Crystal  Space group  Case  Theory  Remark  Result
diamond cubic Si  -  Se-S pair (Se_{Si}–S_{Si}), total magnetization (μB): 0 for q = +2, 1 for q = +1  r2SCAN  -  configuration-coordinate difference ΔQ between the q = +2 and q = +1 equilibrium geometries 0.55 amu^½ Å; max. atomic displacement, +2/+1 0.02 Å
bare GaN(10-10)  -  surface Ga atom (bonded to 3 N, and to O of the adsorbate; level with the adsorbate-free surface's top heavy atom; one of 2 alike) beside reacted HCOOH (split into CHO2 (on Ga) and H (on N)), coverage 1.01 per nm²  r²SCAN ΔSCF on r²SCAN+rVV10 geometries  its lab check passed, but had no case like this; other products may be lower  ΔE_B(Ga 2p3/2) relative to the substrate line 0.25 eV; initial-state part of BE(Ga 2p3/2) − BE(substrate Ga 2p3/2) -0.04 eV; ΔBE_final(Ga 2p3/2) vs. substrate peak 0.29 eV
cubic Zn3MgSe4  No. 215  As-on-Se substitution (As_{Se}), alloy with ordered site occupancies  DD-RSH-CAM  -  nearest-neighbour As–Zn distance, charge state +1 2.44 Å; distance of the As atom from the lattice site, charge +1 0.76 Å; nearest-neighbour As–Zn distance, charge state 0 2.44 Å; distance of the As atom from the lattice site, charge 0 0.18 Å
zinc-blende GaAs  F-43m  Si on As's site next to Si on As's site, in its lowest form at each charge  HSE06  -  transition level ε(0/-1) measured from the VBM 0.09 eV; dε(0/-1)/dP, referenced to the VBM 1 meV/GPa; pressure derivative of the (0/-1) level depth below the conduction-band minimum 116 meV/GPa
monoclinic As2Te3  -  Co-on-As substitution (Co_{As}), 4i lattice site, nearest-neighbour shell of 6 Te atoms, mean separation 2.88 Å  HSE06  this method missed its lab check  highest stable charge state 0.00 e; lowest stable charge state -1 e
reactant complex of the gas-phase ligand exchange Ru(EtCp)(dmpd) + AlCl3 → Ru(EtCp)Cl + Al(dmpd)Cl2  -  singlet; dmpd: 2,4-dimethylpentadienyl  ωB97M-V//ωB97X-D3(BJ)  not checked against measurements  enthalpy at 298 K with respect to the infinitely separated reactants -134.0 kJ mol⁻¹
hydroxylated monoclinic HfO2(-111), with 2.3 terminal OH and 2.3 bridging OH per nm²  -  surface Hf atom (bonded to 6 O, and to Cl of the adsorbate; 1.5 Å below the adsorbate-free surface's top heavy atom; one of 2 alike) beside reacted SiMeCl3 (split into CH3Cl2Si (on Hf and O) and Cl (on Hf)), coverage 0.76 per nm²  PBEsol ΔSCF on r²SCAN+rVV10 geometries  its lab check passed, but had no case like this; its calibration, in a metal, may not carry over; other products may be lower; less sure for a transition metal in a compound  binding energy E_b of the hafnium 4f7/2 level with respect to the vacuum level of the surface without adsorbates (calibrated to one measured line) 21.05 eV
bare Cu(111)  -  surface Cu atom (bonded to 9 Cu, and to Si of the adsorbate; level with the adsorbate-free surface's top heavy atom; Cu-Cu 2.49 to 2.59 Å, Cu-adsorbate Si 2.27 Å; one of 2 alike) beside intact adsorbed SiF2, coverage 1.14 per nm²  PBEsol ΔSCF on r²SCAN+rVV10 geometries  its lab check passed, but had no case like this  Cu 2p3/2 binding energy (referenced to the Fermi level, calibrated to one measured line) 933.19 eV; ΔE_B(Cu 2p3/2) relative to the substrate line 0.38 eV
pristine β-Ga2O3(010)  -  surface Ga atom (bonded to 3 O, and to O of the adsorbate; level with the adsorbate-free surface's top heavy atom; one of 2 alike) beside reacted H2O2 (split into O2 (on Ga) and 2 × H (on O)), surface coverage 0.73 nm⁻²  r²SCAN+rVV10  the surface is metastable, as it has a lower form; other products may be lower  d_min(Ga–O) 1.84 Å; longest Ga–O bond 1.88 Å; gallium–oxygen bond distance to the adsorbate 1.87 Å
SiO2 on the polar faces of 4H-SiC  -  C atom (bonded to 4 Si at 1.87 to 2.01 Å; 2.9 Å from the defect's centre; 1.5 Å into the 4H-SiC from the interface at the Si face (0001) of 4H-SiC) at a C vacancy (charge 0; 3.8 Å into the 4H-SiC from the interface at the Si face (0001) of 4H-SiC) in a stack  r²SCAN ΔSCF on HSE06 geometries  atoms' shifts narrowly missed their lab check; one small model of the interface  C 1s core-level shift (CLS) referenced to the average binding energy inside the 4H-SiC with the defect absent 0.33 eV
monoclinic HfO2(010) sandwiched between Mo(110) electrodes with 5.6 additional O atoms/nm²  -  added Ti atom (bonded to 7 O at 1.92 to 2.32 Å; 3.2 Å into the monoclinic HfO2(010) from the electrode's outer plane) at Ti on Hf's site (3.2 Å into the monoclinic HfO2(010) from the electrode's outer plane) in a stack  r2SCAN  one small model of the interface  titanium net charge from Bader partitioning of the ground-state density 2.31 e; increase in electron population on the core-hole atom from states within about 1 eV of the Fermi energy 1.29
Sn diffusion in bulk Ru  -  -  RPBE  the same calculation in r2SCAN missed its lab check  overall diffusion activation energy (migration plus any defect formation) 4.45 eV
bare wurtzite ZnO(10-10)  -  ordered monolayer of the carboxylic acid C12H24O2 (R-COOH → RCOO* + H*, R = undecyl, H* on a surface anion), 4.47 molecules/nm², 3 per cell  optB88-vdW on rev-vdW-DF2 geometries  this kind of calculation missed its lab check; such changes were mostly too negative  coating-induced vacuum level shift without band bending -0.58 eV
a-In–Ga–Zn–O with cation ratio In:Ga:Zn = 4:1:1  -  Zn atom (bonded to 4 O; 3.16 Å from the defect) at interstitial H (charge -1; as a hydroxyl; nearest metals In at 2.6 Å, In at 2.7 Å, In at 2.8 Å, Zn at 3.2 Å and In at 3.2 Å)  r2SCAN  not checked against measurements; a learned potential made the glass; it may ionize in a larger cell; metals trap two of the electrons, and in HSE06 such forms are almost never as stable as charge +1; without the cell's charged background, about 0.2 eV higher per unit of positive charge; with the core hole its sign may differ  initial-state ΔBE(Zn 1s) vs. the Zn mean in the defect-free film 0.49 eV; change in the atom's initial-state Zn 1s binding energy on introducing the defect 0.15 eV
ZnInGaO4  R3m  B on In's site, ordered model, charge +3, 1 unpaired electron, B relaxed off the site  PBEsol  -  B–O distance for the 2 nearest O atoms among the neighbors of B and of its initial site 1.49 Å; k_stretch(B–O) for the 2 nearest O neighbouring B or its starting site 9.3 eV/Å²; 3rd shortest B–O distance, counting neighbors of B and of its unrelaxed position 1.50 Å; B–O stretching force constant for the 3rd nearest O among the neighbors of B and of its initial site 7.8 eV/Å²; distance r(B–O) to the 4th nearest O (counting atoms neighbouring B or its site before relaxation) 1.54 Å; B–O stretching force constant for the 4th nearest O among the neighbors of B and of its initial site 6.7 eV/Å²
germanium diffusion along the Σ11 (113)[1-10] symmetric tilt grain boundary in face-centered cubic iridium  -  -  PBEsol  the same calculation in r2SCAN missed its lab check  ΔE_seg (reference: most stable solute site in bulk Ir, negative = segregation favored) -0.58 eV
amorphous As2Se3  -  reaction As-As + H2 → As-H + H-As of one molecule with one As-As bond, at one 2.51 Å bond picked for a low transition state and as typical, with the attacked As bonded to 1 Se and 2 As, and the leaving As to 2 Se and 1 As at angles of 89° and 107° to the bond  r²SCAN on r²SCAN+rVV10 geometries  not checked against measurements; a learned potential made the glass  E(pre-reaction complex) − E(empty glass) − E(free molecule) 0.19 eV
gaseous ReO2F2  -  name: difluorodioxorhenium  G0W0@ωB97X-D3(BJ)//ωB97X-D3(BJ)  not checked against measurements  negative of the energy of occupied level 13 relative to vacuum, counted from the highest, degenerate levels grouped 17.7 eV; negative of the energy of occupied level 14 relative to vacuum, counted from the highest, degenerate levels grouped 17.7 eV; negative of the energy of occupied level 15 relative to vacuum, counted from the highest, degenerate levels grouped 30.3 eV; negative of the energy of occupied level 16 relative to vacuum, counted from the highest, degenerate levels grouped 30.8 eV; negative of the energy of occupied level 17 relative to vacuum, counted from the highest, degenerate levels grouped 37.1 eV
atomic H adsorbed on Si-terminated CoSi2(111) precovered with 2.7 (Cp) per nm²  -  1.49 nm² cell  RPBE//rev-vdW-DF2  the same calculation in rev-vdW-DF2 missed its lab check on clean surfaces; the search may have missed a lower arrangement of the layer  E_form (ref. H2(g)) -0.24 eV
pristine (0001) facet of α-phase Al2O3  -  Sn atom (bonded to 3 Cl, and to 2 O of the surface) of intact adsorbed SnCl4, surface coverage 0.73 nm⁻²  r²SCAN ΔSCF on r²SCAN+rVV10 geometries  not checked against measurements; partly dissociated, with a bond stretched by over 18%; at best metastable, as a reacted form is lower  Sn 3d5/2 initial-state shift vs. Sn bound to 4 Cl in SnCl4(g) -1.05 eV
interstitial hydrogen in amorphous indium hafnium oxide (In:Hf = 5:1)  -  charge state q = +1, hydroxyl with r(O–Hf) = 2.17 Å, r(O–In) = 2.20, 2.26 Å and r(H···O) = 1.42 Å to the next O  r2SCAN  a learned potential made the glass; this method's wavenumbers just missed their lab check  harmonic ν(O-H) 2189 1/cm; oxygen–hydrogen bond length 1.046 Å; Bader charge of the hydrogen atom 0.63 e
a-In–Ga–Zn–O with cation ratio In:Ga:Zn = 2:3:1  -  O atom (bonded to 3 In and 1 Zn at 2.04 to 2.31 Å), no defects, quench #4  r2SCAN  such values missed their lab check; a learned potential made the glass  ¹⁷O QCC (C_Q) -3.88 MHz; electric-field-gradient (EFG) asymmetry η 0.23
gas-phase proton-transfer reaction TaH2I3 + H2 → TaH3I2 + HI  -  -  PBE0-D3(BJ)//ωB97X-D3(BJ)  the same calculation in ωB97M-V missed its lab check on transition metals' reaction enthalpies  ΔH_r(T = 298 K) 145.6 kJ mol⁻¹
amorphous gallium-zinc oxide (5:1 Ga:Zn)  -  O atom (bonded to 3 Ga; 3.67 Å from the defect) at interstitial H (charge -1; as H on metal; nearest metals Zn at 1.6 Å, Ga at 1.8 Å, Ga at 2.7 Å, Ga at 2.8 Å and Ga at 2.8 Å)  r2SCAN  such values missed their lab check; a learned potential made the glass; usually not the lowest form at this charge  ¹⁷O QCC (C_Q) 5.50 MHz; electric-field-gradient (EFG) asymmetry η 0.50
3C-SiC  F-43m  Mo on Si's site, 3C polytype, charge +1, spin 1/2, about D2d symmetry, nucleus: Si with 4 C at 1.87 to 1.90 Å, 3.13 Å from the atom with the most spin, mean of 8 alike  r²SCAN on HSE06 geometries  -  spin density integrated over the atom's Voronoi cell 0.016 electrons
Ni atom dissolved interstitially in amorphous Zn2SiO4  -  charge q = -1, E_F − E_VBM = E_g/2, mean of the per-cell minimum-energy sites  r²SCAN+rVV10 on r²SCAN geometries  not checked against measurements; a learned potential made the glass  solution energy with bulk nickel as the reference state 2.80 eV; solution energy relative to a free nickel atom -2.05 eV
gaseous TiCl2(NEt2)  -  name: dichloro(diethylamido)titanium  binary-encounter-Bethe (BEB) theory on Hartree-Fock orbitals with an ωB97M-V threshold  not checked against measurements  total electron-impact ionization cross section at 8 eV 0.0132 Å²; total electron-impact ionization cross section at 10 eV 0.180 Å²
amorphous SiO2 with 4.1 OH per nm²  -  reaction O-H* + O-BH2* → (O)2BH* + H2 (later ligand exchange; following O-H* + BH3 → O-BH2* + H2; the grafted B is bonded to one O and one OH of the surface), 1.45 nm² cell  HSE06-D3(BJ)//r²SCAN+rVV10 with a ωB97M-V cluster correction  not checked against measurements; one patch of a glass that a learned potential made  ΔE_rxn (to separated products) -0.88 eV; energy change to the adsorbed products, before desorption -0.98 eV; ΔE_des (gaseous product) 0.09 eV
slab model of the tetragonal Hf0.5Zr0.5O2 (101) surface (P42/nmc, free-standing, 6 cation layers)  -  indexed on a 3.6 × 3.6 × 5.2 Å cell, Hf and Zr in alternate planes, bare, doped with 1 Ce for Hf per 45 Å² cell, dopants in the outermost cation layer  r²SCAN on r²SCAN+rVV10 geometries  the same calculation in r2SCAN+rVV10 missed its lab check  segregation energy of Ce from the film's middle, negative if favorable -1.106 eV per Ce
surface reaction PF2O_ads → PFO_ads + F_ads on single-crystal Co(0001)  -  -  optB88-vdW//rev-vdW-DF2  not checked against measurements  reaction energy E_rxn, non-interacting separate adsorbates 0.29 eV
amorphous Ga-Zn oxide (Ga:Zn = 1:2)  -  O atom (neighbours Ga at 1.85 Å (which has 4 O), Ga at 1.88 Å (4 O), Zn at 1.97 Å (4 O); 2.4 Å from the defect) at interstitial H (charge -1; as H on metal; nearest metals Zn at 1.6 Å, Zn at 2.0 Å, Zn at 2.4 Å, Ga at 2.5 Å and Ga at 2.9 Å)  HSE06 ΔSCF on r²SCAN geometries  not checked against measurements; a learned potential made the glass; usually not the lowest form at this charge; includes a lasting rearrangement of the glass; without the cell's charged background, about 0.2 eV higher per unit of positive charge  ΔE_B(O 1s) with respect to the pristine-film O average -0.16 eV
initially bare W(110), after adsorbing 1.2 S per nm²  -  reaction H2S(g) → S(surface) + H2(g), 0.85 nm² cell  rev-vdW-DF2//r²SCAN+rVV10  r2SCAN+rVV10 missed its lab check  integral reaction energy at this coverage, averaged from zero coverage -3.02 eV